DFT results

3C-carborundum, Mo$_{Si}$ defect, charge state 0, 2 unpaired spins, defect concentration 1e20 cm⁻³, at 300 K in the relaxation time approximation by HSE06 (partly with r2SCAN force constants) + T-matrix and Boltzmann transport (remark: the same calculation in r2SCAN missed its lab check; leaves out scattering by the defect's spin or reorientation; may not be converged in the phonon mesh; from a small supercell, whose images affect the defect strongly) -> frequency below which phonons contribute 50% of κ$_L$ 2.7 THz, phonon mean free path (MFP) at which cumulative κ reaches 50% of the total 680 nm